DFT results

Within r2SCAN with HSE06 band edges, the point defect Ge_B in B6 Ge2 O16 Sr3 (P1̄, #2) (site 2i at 0.27 0.74 0.3) is found to have a transition level above valence band (+1/-1) of 4.09 eV and a transition level below conduction band (+1/-1) of 2.51 eV. The point defect Al_Si in niocalite (Ca₇NbSi₄O₁₇F) (site 2a at 0.03 0.43 0.45) was studied in HSE06, where its transition level above valence band (0/-1) equals 1.01 eV and its transition level below conduction band (0/-1) equals 4.58 eV. Within r2SCAN with HSE06 band edges, the point defect V_O in Bi1 O6 Sb1 Sn1 (P312, #149) (in the growth that favours it most) (remark: further charges may be stable) is found to have a formation energy with Fermi level at valence band top (charge +2) of -1.50 eV, a formation energy with Fermi level at valence band top (charge +1) of 0.17 eV, a formation energy with Fermi level at valence band top (charge 0) of 1.51 eV, a formation energy with Fermi level at valence band top (charge -1) of 4.57 eV and a formation energy with Fermi level at valence band top (charge -2) of 7.50 eV. Within r2SCAN with HSE06 band edges, the point defect V_Ga in ordered Ga₀.₂Al₀.₈P (Imm2, #44) (in the growth that favours it most) (remark: further charges may be stable) is found to have a formation energy with Fermi level at valence band top (charge +3) of 1.04 eV, a formation energy with Fermi level at valence band top (charge +2) of 1.90 eV, a formation energy with Fermi level at valence band top (charge +1) of 2.60 eV, a formation energy with Fermi level at valence band top (charge 0) of 4.26 eV, a formation energy with Fermi level at valence band top (charge -1) of 4.81 eV and a formation energy with Fermi level at valence band top (charge -2) of 6.18 eV. Within r2SCAN, the (110) surface plane of Ca2 F8 Si1 (C2/m, #12) (top layer F, then Ca, from the bulk band edges) is found to have an electron affinity of -0.6 eV. Within r2SCAN with HSE06 band edges, the point defect F_O in antiperovskite Ca₃SnO (in the growth that favours it most) is found to have a formation energy with Fermi level in mid gap of 0.27 eV. Br2 La1 S2 Sb1 (P2₁/c, #14) was studied in r2SCAN+rVV10 with HSE06 band edges (remark: only lower bounds), where its p type limit above valence band equals 0.50 eV and its n type limit below conduction band equals 0.70 eV. Within HSE06, the point defect Y_Ca in Ca1 Cr1 O4 (I4₁/amd, #141) (remark: further charges may be stable) is found to have a transition level above valence band (+1/0) of 2.90 eV and a transition level below conduction band (+1/0) of 0.80 eV. Within r2SCAN, the neutral point defect V_Ba in B6 Ba3 Ge2 O16 (P1̄, #2) (site 1a at 0 0 0, Ba-rich) is found to have a unrelaxed formation energy of 11.33 eV and a change of net moment of 2 μB. Within r2SCAN with HSE06 band edges, the point defect V_O in ilmenite-type MgGeO₃ (R3̄, #148) is found to have an emission width at 300 K (hole capture at charge +1) of 0.77 eV. Within r2SCAN, the (211) surface plane of Ca (Im3̄m, #229) (top layer a half-occupied layer of Ca, then Ca) is found to have a surface energy of 0.6 J/m². Within r2SCAN, the (11-20) surface of 21R-SiC (R3m) (ending in SiC over SiC) is found to have an outer atoms move out from slab middle (Si) of -0.24 Å and an outer atoms move out from slab middle (C) of -0.02 Å. Within r2SCAN, K migration by the interstitial mechanism in Ge (Fd-3m) (diamond-cubic, charge +1) is found to have a migration barrier (in all three dimensions) of 1.36 eV. F on O's site in ZrW2O8 (P213) (site 4a at 0.48 0.48 0.48) was studied in r2SCAN with HSE06 band edges, where its transition level above valence band (+1/0) equals 4.06 eV and its transition level below conduction band (+1/0) equals 1.12 eV. Within HSE06, the (11-20) surface of Rb2LiGaF6 (R-3m) (ending in 2 F over Rb2LiGaF2, from the bulk band edges) is found to have an ionization energy of 10.0 eV. Within r2SCAN with HSE06 band edges, the point defect Coᵢ in O2 Zr1 (P4₂/nmc, #137) (remark: further charges may be stable) is found to have a zero phonon line (hole capture at charge +1) of 3.08 eV, a relaxation energy (hole capture at charge +1) of 0.91 eV, a mean phonon energy (hole capture at charge +1) of 55 meV, a lower bound on the Huang Rhys factor (hole capture at charge +1) of 16.5, a classical barrier to nonradiative capture (hole capture at charge +1) of 1.29 eV and an emission peak if radiative (hole capture at charge +1) of 2.17 eV. The point defect V_O in Al2 O7 Sb2 Sr1 (R32, #155) (site 18f at -0.0 0.61 0.07) was studied in r2SCAN with HSE06 band edges (remark: further charges may be stable), where its zero phonon line (electron capture at charge +1) equals 2.62 eV, its relaxation energy (electron capture at charge +1) equals 0.86 eV, its mean phonon energy (electron capture at charge +1) equals 58 meV, its lower bound on the Huang Rhys factor (electron capture at charge +1) equals 14.7, its classical barrier to nonradiative capture (electron capture at charge +1) equals 0.90 eV and its emission peak if radiative (electron capture at charge +1) equals 1.76 eV. The (10-11) surface of Y4RhIr2 (R-3m) (ending in Y over Ir, Y and Rh) was studied in r2SCAN, where its work function equals 2.8 eV. The (110) surface plane of Be1 P2 (C2/c, #15) (top layer 2 P, then BeP) was studied in r2SCAN, where its filled surface states above valence top equals 0.19 eV and its tensile surface stress averaged over directions equals 0.2 N/m. The point defect La_Ba in Ruddlesden-Popper Ba₂ZrO₄ (in the growth that favours it most) was studied in r2SCAN with HSE06 band edges (remark: further charges may be stable), where its formation energy with Fermi level at valence band top (charge +1) equals -3.58 eV and its formation energy with Fermi level at valence band top (charge 0) equals 1.02 eV. The point defect Pᵢ in 2H-WSe₂ was studied in DD-RSH-CAM, where its zero phonon line (electron capture at charge 0) equals 1.07 eV, its relaxation energy (electron capture at charge 0) equals 0.07 eV, its emission peak if radiative (electron capture at charge 0) equals 1.00 eV and its emission width at 300 K (electron capture at charge 0) equals 0.14 eV. Migration of the fluorine interstitial in zircon-type HfSiO₄ (charge state -1) was studied in r2SCAN (remark: this method missed its lab check), where its migration barrier (along [0 0 1]) equals 0.07 eV. The (100) surface plane of Ge4 In1 Ni2 Tm4 (C2/m, #12) (top layer a half-occupied layer of In, then Ge) was studied in r2SCAN, where its tensile surface stress averaged over directions equals 1.2 N/m. The (110) surface plane of ordered Sn₀.₅Ge₀.₅O₂ (Cmmm, #65) (top layer O, then Sn, from the bulk band edges) was studied in r2SCAN, where its ionization energy equals 8.5 eV.